Calculated properties

PBEsol gives ThNBr (P4/nmm, no. 129) (remark: doubtful: it relaxed to a cell whose proportions differ from the given one's by over 8%) a volume per atom of 20.6 Å³/atom.
r2SCAN gives Co2NiPdGeSi3 (Pm) (1 + 1 superlattice) (remark: doubtful: it includes the strain energy of another functional's geometry) a heat of formation of -0.38 eV/atom.
r2SCAN gives hcp Pd (P6_3/mmc, no. 194) (remark: doubtful) an average DOS within approximately ±0.4 eV of the Fermi level of 1.711 states/eV per atom.
RPBE predicts that ZrTi2VSi2Ge2 (Pmmm, no. 47) (2 + 2 superlattice) has a heat of formation of -0.37 eV/atom.